DFT results

Q: What does r²SCAN-D4//ωB97X-D3(BJ) give for gaseous Ge2 (name: digermanium) (remark: the singlet is spin-contaminated, so the true gap is probably about twice this)?
A: The electronic energy of the singlet relative to the triplet is 0.14 eV.